{"formula": "HfO2/SiO2/Si0.75Ge0.25(001) (channel strained to Si)", "case": "Si atom (bonded to 1 H at 1.49 Å, 2 Si at 2.35 to 2.36 Å and 1 Ge at 2.40 Å; bonded to the added H; 1.5 Å into the Si0.75Ge0.25 from the Si0.75Ge0.25/SiO2 interface at the channel's upper face) at a Si vacancy with added H (charge 0; spin moment 1 μB; 2.7 Å into the Si0.75Ge0.25 from the Si0.75Ge0.25/SiO2 interface at the channel's upper face) in a stack", "xc": "PBEsol ΔSCF on HSE06 geometries", "remark": "atoms' shifts narrowly missed their lab check; one small model of the interface; the alloy is an ordered stand-in; the frozen core made Si's shifts 12% too large in test molecules", "Si 2p core-level shift in the initial-state approximation, with respect to the same atom in the absence of the defect [eV]": -0.26, "Si 2p ΔBE, final-state part (with defect minus without, same atom) [eV]": 0.14}
{"formula": "formation of iPr-amd* and SiH3* from SiH3N(C(CH3)(NCH(CH3)2))(CH(CH3)2)* on the NiSi2(111) surface terminated by Si atoms", "case": "iPr-amd: N,N'-diisopropylacetamidinate", "xc": "r2SCAN+rVV10//rev-vdW-DF2", "remark": "the same calculation in rev-vdW-DF2 missed its lab check; a lower, chelated state may have been missed", "ETS − EIS, with the adsorbed reactant as initial state [eV]": 0.26}
{"formula": "MgO (magnesium oxide)", "case": "B(Mg) defect, charge +1, C3v symmetry, local vibrational mode: the 2nd highest of 3, mostly of atoms other than the defect's B", "xc": "RPBE at r2SCAN's lattice", "remark": "its lab check passed, but had no case like this", "harmonic frequency [1/cm]": 835}
{"formula": "Si vacancy near the pseudomorphic Si/Si0.75Ge0.25(001) interface", "case": "2.1 Å inside the Si0.75Ge0.25 layer from interface no. 1, 4-fold Si coordination", "xc": "r2SCAN", "remark": "one site in one model; shallow levels aren't counted; a nearby site is lower; a lower state of another sort isn't counted", "energetically favoured charge state with EF at the top of the Si0.75Ge0.25 valence band [e]": 0.00, "stable charge state at the CBM of Si0.75Ge0.25 [e]": -2}
{"formula": "diamond cubic Si", "sg": "Fd-3m", "case": "Au on Si's site next to interstitial Fe, charge -1, spin 2, about Cs symmetry, nucleus: Si with 3 Si at 2.34 to 2.39 Å, 1 Au at 2.44 Å and 1 Fe at 2.63 Å, 2.63 Å from the atom with the most spin, mean of 2 alike", "xc": "r2SCAN on HSE06 geometries", "remark": "the ground state is unsure", "N↑ − N↓ in the atom's Voronoi cell [electrons]": 0.152}
{"formula": "HCl-adsorbed anatase TiO2(001) (3.1 HCl/nm², initially bare)", "case": "lateral cell area of 1.28 nm²", "xc": "HSE06//r2SCAN+rVV10", "remark": "a rebuilt layer, which a real surface needn't reach; the starting surface has a lower form", "highest occupied state of the slab's upper half relative to the vacuum level [eV]": -8.87, "conduction band edge of the slab's upper half on the absolute (vacuum) scale [eV]": -5.19}
{"formula": "beta-silicon nitride", "case": "C(Si)-V(Si) complex, charge-state-specific ground-state geometry", "xc": "HSE06", "remark": "the spin is unsure; not checked against measurements", "relaxation volume of the defect with charge 0 [Å^3]": -1.5}
{"formula": "ZnO (zinc oxide)", "case": "Ag(Zn)-V(Zn) complex, charge 0, spin 1/2, about Cs symmetry, nucleus: O with 4 Zn at 1.98 Å, 2.98 Å from the atom with the most spin", "xc": "HSE06", "oxygen-17 hyperfine interaction tensor eigenvalue closest to zero [MHz]": 1.41, "principal component of A(¹⁷O) with the second-largest magnitude [MHz]": 1.46, "¹⁷O HFC principal value Aii (greatest in magnitude) [MHz]": -16.2, "core spin-polarisation contribution to A_iso(¹⁷O) [MHz]": 4.84}